Q: What does r²SCAN give for the PtCoO2/InP(001) interface?
A: The interfacial energy is -1.77 J m-2.

Q: What does r2SCAN+rVV10 with HSE06 band edges give for PtSn2(111) deposited on cubic C(111) (remark: this method failed a lab check: a barrier's change between two metals on one substrate)?
A: The n-type Schottky barrier height is 4.03 eV and the p-type Schottky barrier height is 1.27 eV.

Task: estimate the r2SCAN with hybrid band edges result for a film of Al0.7Si0.3N1.1 on 4H-SiC (remark: a learned potential made the glass; this method failed a lab check: barrier for electrons).
Answer: conduction band offset ΔE_c (positive if lower in 4H-SiC) 0.892 eV

Task: estimate the r²SCAN result for the Pt2Si/BAs(001) interface.
Answer: interfacial energy 0.82 J m-2

Q: What does r²SCAN give for Si(111)/TiSi(001) heterointerface with Ge atoms occupying Si sites (1.95×10¹⁴ per cm²) (remark: an idealized interface; this method failed its lab check)?
A: The n-SBH shift relative to the undoped interface is -0.01 eV.

Task: estimate the HSE06 with r2SCAN's spin-orbit shift result for MoO3/ZrSSe bilayer (remark: unreliable, as it has next to no gap).
Answer: calculated bandgap of ZrSSe 1.376 eV and calculated bandgap of MoO3 3.037 eV

Q: What does r²SCAN give for amorphous Zr0.9Hf0.1O2 on 3C-SiC (remark: a learned potential made the glass; this method failed its lab check)?
A: The gate insulator density ρ_ins is 5.627 g/cm³ and the optical permittivity of the dielectric is 4.476.

Task: estimate the r2SCAN+rVV10 with HSE06 band edges result for monoclinic MoO2(10-1) deposited on AlAs(110) (remark: this method failed a lab check: a barrier's change between two metals on one substrate).
Answer: n-type Schottky barrier height 1.29 eV and p-type Schottky barrier height 0.69 eV

Task: estimate the r2SCAN+rVV10 result for the TiO2-terminated BaTiO3(001)–Pt(111) interface (remark: this method failed a lab check: a work of adhesion's change between two substrates).
Answer: interfacial work of separation 1.36 J m-2, work of adhesion (lesser of the work of separation and twice the metal surface energy) 1.36 J m-2 and contact angle θ 111 °

Q: What does r²SCAN give for TaMoN on SiGe(001)?
A: The interfacial energy is 0.88 J m-2.

Task: estimate the r2SCAN+rVV10 with HSE06 band edges result for monolayer GaTe supported on Td-MoTe2 (remark: this method failed a lab check: a barrier's change between two contacts, against spectra).
Answer: n-type Schottky barrier height 1.249 eV and p-type Schottky barrier height 0.874 eV

Task: estimate the r2SCAN+rVV10 with HSE06 band edges result for KBr(110) on a V2O5(001) substrate.
Answer: valence band offset ΔE_v (positive if lower in V2O5) 2.10 eV and conduction band offset ΔE_c (positive if lower in V2O5) 4.78 eV